Calculated properties

Cu$_{2}$HgSnSeTe$_{3}$ (space group No. 8) by DFT-PBEsol -> computed band gap 0.00 eV
PbSn$_{2}$Te$_{3}$ (space group No. 71), (010) face, 12.7 Å thick layer by DFT-r2SCAN -> ionization potential 4.29 eV
Cs$_{3}$RbNa$_{2}$As$_{2}$ (space group No. 156) by r²SCAN+D3(BJ) (remark: doubtful: it includes the strain energy of another functional's geometry) -> formation enthalpy -0.48 eV/atom
Ru$_{4}$Co$_{3}$NiAl$_{8}$ (space group No. 139) by PET-OMat-S (machine-learned potential) -> formation enthalpy -0.66 eV/atom
Ba$_{2}$ScPd$_{4}$Sn$_{3}$ (space group No. 115), neutral Sc-on-Sn antisite (ScSn) (5-fold site), supercell of 30 atoms by DFT-HSE06 -> D(E) averaged from about 0.4 eV below to about 0.4 eV above E$_{F}$ 0.488 states/eV per atom
La$_{3}$Pd$_{3}$Ge (space group No. 44), (010) face, 10.8 Å thick layer by SOGGA -> work function 3.20 eV
InSb2S4F, Mg substituting for Sb (5-fold site) in a sheet, 1 in 8 by DFT (LDA) (remark: doubtful) -> work function 5.83 eV
SrPtIn, (001) slab, with a thickness of about 14 Å, orientation given in the ordered crystal's own axes by DFT-r2SCAN -> work function 3.59 eV
PtCoO$_{2}$ (space group No. 166), Cu at the Pt position (CuPt), site fraction 1/7 by r²SCAN-L (remark: doubtful: it includes the strain energy of another functional's geometry) -> energy of substitution 0.02 eV
V$_{2}$Au$_{3}$ (space group No. 129) by DFT-r2SCAN (remark: doubtful; without LO-TO splitting) -> highest optical phonon frequency at Γ 327 1/cm
famatinite-type Cu$_{3}$AsSe$_{4}$ by optB88-vdW -> D(E) averaged from about 0.4 eV below to about 0.4 eV above E$_{F}$ 0.395 states/eV per atom
Al$_{5}$Se$_{8}$, (001) slab, around 10 angstroms thick, outermost selenium swapped out for tellurium by DFT-r2SCAN -> work function 5.56 eV
La3FeGa3Ge2 (space group P-62m) by DFT-PBEsol -> C$_{33}$ 156.0 GPa, C$_{44}$ 70.82 GPa, Poisson's ratio (Voigt–Reuss–Hill average) 0.260, v$_{L}$ (polycrystal) 4.350 km s⁻¹, shear sound speed (polycrystalline) 2.476 km s⁻¹, Θ$_{D}$ (elastic) 296.6 K
Ti$_{6}$IrPd (space group No. 200), Ag at the Ir position (AgIr), site fraction 1/4 by DFT-r2SCAN -> energy of substitution 2.25 eV
NaCu$_{4}$S$_{4}$ (space group No. 164), neutral missing Cu atom (VCu) (4-fold site), supercell of 36 atoms by DFT-r2SCAN -> D(E) averaged from about 0.4 eV below to about 0.4 eV above E$_{F}$ 0.305 states/eV per atom
ordered GaAs$_{0.6}$Sb$_{0.4}$ (space group No. 119), (100) face, 6.2 Å thick layer by DFT-HSE06 -> average nearest-neighbor distance 2.502 Å, film thickness (nucleus to nucleus) 4.843 Å, separation of the closest pair of atoms 2.453 Å
CoCrO$_{4}$ (space group No. 63), (110) face, 8.9 Å thick layer by r²SCAN+rVV10 -> E$_{vac}$ − E$_{CBM}$ 4.65 eV
KRbMnF$_{5}$ (space group No. 47) by rSCAN -> net magnetic moment μ 0.50 μ_B/atom
ScAgSn (space group No. 186), (10$\bar{1}$0) face, 7.9 Å thick layer by DFT-PBEsol -> surface energy per unit area 1.43 J/m^2
TaRu (space group No. 65), (100) face, 12.2 Å thick layer by DFT-PBEsol -> surface energy per unit area 3.31 J/m^2
In$_{5}$Te$_{2}$SeS$_{2}$ (space group No. 12), neutral S self-interstitial (S$_{i}$), supercell of 30 atoms by BEEF-vdW -> D(E) averaged from about 0.4 eV below to about 0.4 eV above E$_{F}$ 0.345 states/eV per atom
Na$_{2}$UO$_{4}$ (space group No. 55), (100) face, 14.2 Å thick layer by DFT-PBEsol -> ionization potential 5.67 eV
MgCdZn$_{3}$Te$_{5}$ (space group No. 160) by vdW-DF2 -> effective mass of electrons 0.07 m0
double perovskite Ca2FeOsO6 (space group P21/c), (010) surface, 11.0 Å film by DFT-r2SCAN -> surface energy per unit area 1.43 J/m^2
AgCuGeSe$_{3}$ (space group No. 9) by DFT-r2SCAN -> volume per atom 23.5 Å^3/atom
BaTiO3 (space group C2/c), (110) surface, 15.1 Å film by HISS+SOC -> E$_{vac}$ − E$_{CBM}$ 1.20 eV [observed: BaTiO3 (phase not stated): electron affinity = 3.82 eV (conduction band minimum relative to vacuum)]
Sc$_{4}$Bi$_{2}$O (space group No. 139), (100) face, 4.3 Å thick layer by HISS (remark: doubtful: it includes the strain energy of another functional's geometry) -> surface energy per unit area 0.87 J/m^2
Mg$_{4}$Ag$_{4}$Bi$_{3}$Sb (space group No. 107) by DFT-r2SCAN -> formation enthalpy -0.15 eV/atom
Zr$_{6}$CuTe$_{2}$ (space group No. 189), (10$\bar{1}$0) face, 19.7 Å thick layer by r²SCAN+SOC -> computed band gap 0.00 eV
RhCu$_{5}$Al$_{6}$ (space group No. 65), (010) face, 6.3 Å thick layer by GAM (remark: doubtful) -> D(E) averaged from about 0.2 eV below to about 0.2 eV above E$_{F}$ 0.291 states/eV per atom
HfTi$_{3}$C$_{2}$As$_{2}$ (space group No. 156), (11$\bar{2}$0) face, 4.8 Å thick layer by DFT-PBEsol -> work function 3.98 eV
BaCo$_{2}$F$_{6}$ (space group No. 162) by r²SCAN+rVV10 -> net magnetic moment μ 0.67 μ_B/atom